DFT (r2SCAN) predicts that an O atom (bonded to 3 In and 1 Ga; 2.81 Å from the defect) at an O vacancy holding one H (charge -1; as H on metal; the missing O was bonded to 2 Ga and 1 Zn; nearest metals Ga at 1.9 Å, Zn at 2.5 Å, Ga at 2.9 Å, Ga at 3.1 Å and In at 3.6 Å) in amorphous InGaZnO4 (remark: not checked against measurements; a learned potential made the glass; metals trap two of the electrons, and in HSE06 such forms are almost never as stable as charge +1; includes a lasting rearrangement of the glass; without the cell's charged background, about 0.2 eV higher per unit of positive charge; with the core hole its sign may differ) has an O 1s binding energy shift without final-state effects, relative to the O average in the defect-free film of -0.09 eV and a change in the atom's initial-state O 1s binding energy on introducing the defect of 0.06 eV.